formula	space group	functional	result
Cd1 Cl6 Cs1 Cu1	P312	r2SCAN+rVV10 shifted to the HSE06 gap	computed absorption edge offset above E_g 0.07 eV; energy at which direct absorption first reaches 10 per micrometre 1.97 eV; direct optical absorption coefficient α at λ = 589 nm 3.4 per μm; ideal solar conversion efficiency of a 0.5 micron thick PV cell without phonon-assisted absorption 24.3 %
Ag4 Pd1 Sr1	P-6m2	r2SCAN meta-GGA	CIE 1976 lightness 82; a* 7; colour coordinate b* 16; C* 18
Na2 Ni7 O14	P-1	r2SCAN+U	E above hull 47 meV atom⁻¹; calculated density 4.23 g/cm^3
Ca2 Ni1 O6 Te1	P21/c	r2SCAN+U	slope of E_g versus pressure 28.8 meV/GPa; computed dE_g/d ln V -4.34 eV; computed volume deformation potential of the minimum direct band gap -4.34 eV; relative change in magnetic moment per unit volumetric strain, (dM/M)/(dV/V) 0.01; bulk modulus B 151 GPa
Cu1 La2 Pd3 Sn4	P-4m2	r2SCAN meta-GGA	mean Bader effective charge Q_B of La 1.59 e; mean Bader effective charge Q_B of Pd -0.99 e; mean Bader effective charge Q_B of Cu -0.32 e; mean Bader effective charge Q_B of Sn 0.03 e
Mn1 O6 Sr2 Ti1	Fm-3m	r2SCAN+U shifted to the HSE06 gap	refractive index in the long-wavelength limit 2.34; electronic part of the relative permittivity (ε_el) 5.48; n at 589 nm 2.48; energy at which direct absorption first reaches 1 per micrometre 3.16 eV; computed absorption edge offset above E_g 0.49 eV; energy at which direct absorption first reaches 10 per micrometre 3.42 eV
Y6CN2	C2/m	r2SCAN+rVV10	electronic density of states at the Fermi level N(E_F) 0.47 per eV per atom
Li3NdSb2	P-3m1	r2SCAN meta-GGA	electronic density of states at the Fermi level N(E_F) 0.016 per eV per atom
Rh2 Sn2 Sr1	I4/mmm	r2SCAN meta-GGA	electric field gradient (EFG) V_zz at tin nuclei 8.32 ×10²¹ V/m²; Sn quadrupolar asymmetry parameter η_Q 0.00
Li1 Nb3 O8	P21/c	r2SCAN meta-GGA	elastic modulus c44 66.7 GPa; elastic modulus c55 54.2 GPa; elastic modulus c66 74.1 GPa; elastic modulus c15 -6.9 GPa; elastic modulus c25 -10.4 GPa; elastic modulus c35 -5.3 GPa
Au1 Ba1 Zn11	C2/m	r2SCAN meta-GGA	unscreened free-electron (Drude) plasma energy 5.32 eV; lowest principal unscreened plasma frequency 4.13 eV; lowest plasmon energy ħω_pl 11.27 eV; −ε′/ε″ (633 nm) 0.66; solar absorptivity of the opaque material 25 %; visible light transmittance of a 10 nm film 15 %
F2 Mg1 O6 S2	P-3	r2SCAN+rVV10	mean atoms-in-molecules (AIM) basin volume for Mg 4.6 Å³; mean atoms-in-molecules (AIM) basin volume for S 3.5 Å³; mean atoms-in-molecules (AIM) basin volume for O 16.1 Å³; mean atoms-in-molecules (AIM) basin volume for F 14.8 Å³
Cr2Pd9In	P4/mmm	r2SCAN meta-GGA	formation energy from the elements -0.26 eV atom⁻¹
Hf1 Hg1 Se2	R-3m	r2SCAN+rVV10	electron effective mass in the ab plane 0.29 m₀; effective mass of electrons along the crystallographic c axis 0.52 m₀
SrYIrO6	P-31c	r2SCAN meta-GGA	mean Bader effective charge Q_B of Sr 1.69 e; mean Bader effective charge Q_B of Y 2.25 e; mean Bader effective charge Q_B of Ir 2.44 e; mean Bader effective charge Q_B of O -1.06 e
Nb1 Sb2 Sn2 Ti1	P4mm	r2SCAN meta-GGA	mean Bader effective charge Q_B of Ti 1.25 e; mean Bader effective charge Q_B of Nb 0.89 e; mean Bader effective charge Q_B of Sn -0.37 e; mean Bader effective charge Q_B of Sb -0.70 e